Simulation summary

## Na2Zn2TeO6 (space group C2221)
DFT-r2SCAN results
magnetic moment: 0.00 μB/atom

## Cs2PtP6 (space group P-31m)
DFT-r2SCAN results
magnetic moment: 0.00 μB/atom

## K2Fe7O11 (space group P1)
r2SCAN+U results
magnetic moment: 0.20 μB/atom

## KCuNiF6 (space group F-43m)
DFT-r2SCAN results
magnetic moment: 0.00 μB/atom

## Mg3Ag8Ga5 (space group Pm-3m)
DFT-r2SCAN results
magnetic moment: 0.00 μB/atom

## pyrite-type silicon diphosphide (space group Pa-3)
r2SCAN+rVV10 results
magnetic moment: 0.00 μB/atom

## Li2Cu2HfSe4 (space group P-42m)
DFT-PBE results
magnetic moment: 0.00 μB/atom

## CoPtO3 (space group Fdd2)
r2SCAN+U results
magnetic moment: 0.60 μB/atom

## La2PdSi3 (space group Fmmm)
DFT-r2SCAN results
magnetic moment: 0.00 μB/atom

## NbTc3 (space group Fm-3m)
DFT-r2SCAN results
magnetic moment: 0.00 μB/atom

## RbMnF4 (space group C2/m)
r2SCAN+U results
magnetic moment: 0.67 μB/atom

## K3Na2Co2F12 (space group Cm)
r2SCAN+U results
remark: the magnetic order is undecided
magnetic moment: 0.26 μB/atom